DFT results

With HSE06 on r2SCAN geometries, we obtain for the single-layer Shockley stacking fault, (3,1) in Zhdanov's notation, in the (0001) plane of SiC (space group P63mc, No. 186) (4H polytype, Zhdanov symbol read towards the Si-terminated face, in-plane biaxial strain of +2% (tensile)) an electron potential-energy step across the fault, towards the cation face of -0.005 eV.
With r2SCAN+rVV10, we obtain for the etch step (*N)Si(OH)3 + HF(g) → *NH + SiF(OH)3(g) (HF breaking the last Si-N back bond; once the site has reacted with 2 H2O) on NH2/NH-terminated β-Si3N4(0001) (6.0 and 6.0 nm⁻², respectively) (lateral cell area of 1.50 nm²) (remark: this method missed its lab check on barriers; a higher saddle may lie on the way; a lower path may exist) an activation energy from the adsorbed state of 1.32 eV, a saddle-point energy relative to the separated reactants of 0.36 eV and a backward barrier from the adsorbed product state of 2.17 eV.
Calculations on the (10-15)[1-210] symmetric tilt grain boundary of hcp Ru with r²SCAN yield a d_min(Ru-Ru) of 2.38 angstrom.
Calculations on one Mo atom replacing one Si atom 4.4 Å under the Si-terminated (112) face of MoSi2 in its tetragonal form with BEEF-vdW on rescaled rev-vdW-DF2 geometries (remark: the same calculation in rev-vdW-DF2 missed its lab check on pure metals) yield an E_sub (Mo replacing Si, solid Mo and Si as references) of 2.24 eV.
With HSE06, we obtain for interstitial Ti in diamond cubic Si (q = +1, spin state 2S = 3) a Ti-Si bond length (4 nearest Si atoms) of 2.47 angstrom, a Ti–Si bond-stretching stiffness for each of the 4 Si atoms closest to Ti of 5.6 eV/Å², a distance from Ti to each of its 5th through 10th closest Si neighbors of 2.76 angstrom and a Ti–Si stretching force constant for the 5th to 10th nearest Si atoms of 2.7 eV/Å².
Calculations on a Zn atom (bonded to 4 O; 3.55 Å from the defect) at an O vacancy (charge 0; the missing O was bonded to 2 In and 2 Zn; nearest metals In at 1.7 Å, Zn at 2.3 Å, In at 2.5 Å, Zn at 2.6 Å and Zn at 3.1 Å) in amorphous InZnO_x (In/Zn = 1/3) with HSE06 on r2SCAN geometries (remark: such values missed their lab check; a learned potential made the glass; it may ionize in a larger cell; includes a lasting rearrangement of the glass; the sign means little, as η is near 1) yield a ⁶⁷Zn NQCC (C_Q) of 6.8 MHz.
Calculations on migration of the Cl interstitial in NiSi (space group Pnma, No. 62) (at rest Cl takes a site of Si and pushes that atom out, at the highest saddle for diffusion within the (001) plane, Cl next to 6 Ni and 2 Si, host Si displaced off the lattice sites) with r²SCAN yield a nearest Cl–Ni separation of 2.18 angstrom, a nearest Cl–Si separation of 2.61 angstrom and a Cl–vacancy distance (vacancy on the nearest ideal Si site) of 0.43 angstrom.
With PBE0-D3(BJ)//ωB97X-D3(BJ), we obtain for gaseous NbF2Cl3 (name: trichlorodifluoroniobium) (remark: not checked against measurements) a vertical ionisation energy (VIE) of 11.99 eV, an adiabatic ionization energy of 10.50 eV, a vertical EA of 1.96 eV, an adiabatic electron affinity (AEA) of 3.01 eV and an anion VDE of 3.41 eV.
Calculations on gaseous C2H4⁺ (doublet, cation of: ethylene) with ωB97X-D3(BJ) yield a distance between bonded carbon and hydrogen atoms of 1.090 angstrom and an interatomic distance d(C-C) of 1.394 angstrom.
With binary-encounter-Bethe (BEB) theory on Hartree-Fock orbitals with an ωB97M-V threshold, we obtain for gaseous SiCl(SH) (name: chloro(sulfanyl)silicon) (remark: not checked against measurements) a total electron-impact ionization cross section at 10 eV of 0.116 Å², a total electron-impact ionization cross section at 12 eV of 0.697 Å², a total electron-impact ionization cross section at 15 eV of 2.11 Å², a total electron-impact ionization cross section at 20 eV of 4.76 Å², a total electron-impact ionization cross section at 30 eV of 7.99 Å² and a total electron-impact ionization cross section at 50 eV of 10.2 Å².
With ωB97M-V//ωB97X-D3(BJ), we obtain for the gas-phase dissociation GeH2(vinyl)⁺ → GeH2 + C2H3⁺ (remark: not checked against measurements) a reaction energy for dissociation at 0 K of 3.86 eV.
With LDA, we obtain for monoclinic P21/c ZrO2 doped with 6.25% Si on the cation sites (lattice-matched to the polar phase's (001) plane under +2% biaxial strain, own minimum-energy orientation, cation disorder from a single Zr30Si2O64 SQS) (remark: not checked against measurements) a mean static k value at fixed strain of 18.8, an ε_r,⊥ (static, clamped), long axis and twofold axis in the film's plane of 20.7, a one third of the trace of the optical dielectric tensor of 5.17, a minimum principal static dielectric constant (clamped, constant strain) of 16.5, an intermediate principal value of the clamped static dielectric tensor of 19.2 and a largest principal static dielectric constant at fixed strain of 20.8.
Calculations on one In atom on free-standing monolayer GaSe with one Se vacancy in the upper face (where it lands from above) with r2SCAN+rVV10 yield a net Bader charge of In of 0.41 e, an atomic moment of indium by Hirshfeld analysis of 0.19 μ_B, a N↑ − N↓ of 1 μ_B and a closest In–Ga distance of 3.01 angstrom.
Calculations on Mg3FeAl9Si5 (space group P-62m) (r2SCAN structure) with r²SCAN yield a v_F (Fermi-surface average) of 5.58 ×10⁵ m/s.
Calculations on Fd-3m diamond containing 2.8×10²¹ cm⁻³ of substitutional N (1.56% of all C sites) (periodic doping, neutral charge state, lattice vectors held at pristine r2SCAN values, 3m symmetry at the dopant, SOC off) with HSE06 on r2SCAN geometries (remark: not checked against measurements) yield a N contribution to the conduction band minimum of 5.0 % and an exchange splitting of the conduction band minimum (minority minus majority spin) of -0.284 eV.
With DD-r2SCAN, we obtain for a pair made of the Ga vacancy and interstitial H in InGaZnO4 (space group P2/m, No. 10) (ordered cations, spin moment of 1 μB in the -1 charge state and 0 μB in the -2 charge state) (remark: one charge is never the lowest (negative U)) a (-/2-) level relative to the valence band maximum of 1.92 eV and a (-/2-) level's depth below the conduction band minimum of 2.16 eV.